First-principles data

According to r2SCAN, LaAu3Si in I4mm has a Fermi-level density of states of 0.49 per eV per atom.

According to r2SCAN, Ba3AuAl4 in Pmmn has a Fermi-level density of states of 0.36 per eV per atom.

At the r2SCAN level, Ti3GaN in P4/mbm shows a Fermi-level density of states of 0.58 per eV per atom.

At the r2SCAN+rVV10 level, Y2SnAs in Cmcm shows a Fermi-level density of states of 0.35 per eV per atom.

According to r2SCAN, Mn4Cu2Ga2N in P4/mmm has a Fermi-level density of states of 0.37 per eV per atom.

According to r2SCAN, HfGa2Ge in I4/mmm has a Fermi-level density of states of 0.57 per eV per atom.

According to r2SCAN, cubic Laves phase HoAl2 has a Fermi-level density of states of 0.66 per eV per atom.

At the r2SCAN level, LaIrSi3 in I4mm shows a Fermi-level density of states of 0.31 per eV per atom.

According to r2SCAN, Sc2Cu6Al in P-3m1 has a Fermi-level density of states of 0.44 per eV per atom.

According to r2SCAN+rVV10, Ba2InSe4 in P21/m has a Fermi-level density of states of 0.071 per eV per atom.

According to r2SCAN, Ba3Pd2Pt7 in R-3m has a Fermi-level density of states of 0.51 per eV per atom.

According to r2SCAN, Y2Fe3Ir in P63/mmc has a Fermi-level density of states of 0.55 per eV per atom.

According to r2SCAN, ScCu2Zn10 in Fmmm has a Fermi-level density of states of 0.35 per eV per atom.

At the r2SCAN level, RuRhGaSn in F-43m shows a Fermi-level density of states of 0.36 per eV per atom.

According to r2SCAN, Sc4CoPt2Zn in R-3m has a Fermi-level density of states of 0.41 per eV per atom.

According to r2SCAN+rVV10, YTe2S in Cmcm has a Fermi-level density of states of 0.15 per eV per atom.